Calculated properties

Compound; Space group; System; Method; Remark; Result
orthorhombic SrHg2; Imma; r²SCAN geometry, a < b < c setting; r²SCAN with spin–orbit coupling; -; v_F (Fermi-surface average) 6.32 ×10⁵ m/s
CH2C(a) → CHC(a) + H(a) on the Si-terminated (112) face of the tetragonal polymorph of WSi2; -; -; r²SCAN+rVV10//rev-vdW-DF2; "not checked against measurements; the surface itself rearranges"; energy change of the surface reaction, each species adsorbed on its own -0.32 eV
gaseous HfCp2Cl2⁺; -; doublet, cation of: dichlorobis(cyclopentadienyl)hafnium; ωB97X-D3(BJ); -; "highest Hirshfeld spin population on one cyclopentadienyl ligand 0.59; Hirshfeld ρ_s per Cl atom 0.04"
α-cristobalite SiO2(101) with 4.9 single silanols per nm²; -; "reaction O-GaMe2* + O → O-GaMe(CH2)* + OH (hydrogen abstraction by a radical; following O-H* + GaMe3 → O-GaMe2* + CH4; the grafted Ga is bonded to one O and one OH of the surface), 1.63 nm² cell"; HSE06-D3(BJ)//r²SCAN+rVV10; -; lowest unoccupied orbital energy of the slab on the vacuum scale after the step, once any gaseous product has left -3.22 eV
the transition state of the gas-phase oxygen transfer Ni(CO)3 + N2O → NiO(CO)3 + N2; -; triplet path; ωB97X-D3(BJ); -; spin density summed over the first reactant's atoms 1.16
clean (0001) surface of β-Si3N4; -; "C atom (bonded to H, N and C, and to N of the surface; one of 2 alike) of intact adsorbed pyridine, surface coverage 0.67 nm⁻²"; HSE06 ΔSCF on r²SCAN+rVV10 geometries; "its lab check passed, but had no case like this; the surface is metastable, as it has a lower form"; C 1s core-level binding energy (CLBE, from the surface's pre-adsorption vacuum level, aligned to one measured peak) 291.76 eV
monoclinic ZrO2; P21/c; Cl on O's site next to interstitial O, charge +1, on the O site with 3 Zr at 2.05 to 2.16 Å, atom: O with 1 O at 1.49 Å and 2 Zr at 2.14 to 2.26 Å, part of the defect; r²SCAN ΔSCF; such values missed their lab check; "O 1s XPS chemical shift vs. the mean of all oxygen sites in the defect-free crystal 2.13 eV; initial-state contribution to the O 1s core-level shift relative to the average over O sites in the perfect crystal 2.07 eV; final-state relaxation contribution to the O 1s BE shift from the perfect-lattice O site average 0.06 eV"
orthorhombic W3CoB3; Cmcm; r²SCAN geometry, a < b < c setting; r²SCAN + Boltzmann transport with a constant mean free path; "this method missed its lab check; the mean Hall coefficient's sign depends on the scattering that is assumed; the bands' parts of the mean Hall coefficient nearly cancel, so unequal scattering could change even its sign"; "low-field ordinary Hall constant at 295 K for a field applied along the a direction (positive if hole-like) 3.13 ×10⁻¹⁰ m³/C; ordinary low-field Hall coefficient R_H for B ∥ b at 295 K (negative for electrons) 3.76 ×10⁻¹⁰ m³/C; ordinary weak-field Hall coefficient at 295 K with the field along the c axis (negative for electron-like carriers) -4.25 ×10⁻¹⁰ m³/C; directionally averaged low-field Hall coefficient R_0 at T = 295 K 0.881 ×10⁻¹⁰ m³/C"